Calculated properties

r2SCAN+SOC predicts that the (110) surface of CdCu₂SiS₂Se₂ (Fmm2) (13.9 Å thick layer) (remark: doubtful: it includes the strain energy of another functional's geometry) has a surface energy γ of 0.64 J/m².